| Formula | System | Method | Remark | Result |
|---|---|---|---|---|
| a-InGaZnO4 (low density, 5.53 g/cc) | O atom (bonded to 1 In, 2 Ga and 1 Zn at 1.90 to 2.17 Å) (the higher in coupling of 2 such), sample 5, generated by quenching, no defect introduced | r²SCAN with semicore states | such values missed their lab check; a learned potential made the glass | oxygen-17 quadrupolar coupling C_Q 2.41 MHz |
| amorphous In-Ga oxide (In:Ga = 3:1) | O atom (bonded to 3 In and 1 Ga; 2.75 Å from the defect) at an O vacancy holding one H (charge -1; as H on metal; the missing O was bonded to 3 In and 1 Ga; nearest metals Ga at 1.3 Å, In at 1.7 Å, In at 2.6 Å, In at 2.6 Å and In at 3.7 Å) | DFT-r2SCAN | such values missed their lab check; a learned potential made the glass; metals trap two of the electrons, and in HSE06 such forms are almost never as stable as charge +1 | oxygen-17 quadrupolar coupling C_Q 3.35 MHz; quadrupole asymmetry parameter η 0.49 |
| amorphous InGaO_x (In/Ga = 2/1) | O atom (bonded to 1 In and 2 Ga at 1.84 to 2.23 Å), sample 2, generated by quenching, no defect introduced | HSE06 on r²SCAN geometries | such values missed their lab check; a learned potential made the glass | oxygen-17 quadrupolar coupling C_Q 6.18 MHz |
| amorphous In-Ga-Zn oxide (In:Ga:Zn = 2:1:1) | O atom (bonded to 2 In and 2 Ga; 3.92 Å from the defect) at an O vacancy holding one H (charge -1; as H on metal; the missing O was bonded to 3 In and 1 Zn; nearest metals Ga at 1.6 Å, In at 1.7 Å, In at 2.4 Å, Zn at 3.0 Å and In at 3.6 Å) | HSE06 on r²SCAN geometries | such values missed their lab check; a learned potential made the glass; metals trap two of the electrons, and in HSE06 such forms are almost never as stable as charge +1 | oxygen-17 quadrupolar coupling C_Q -2.62 MHz |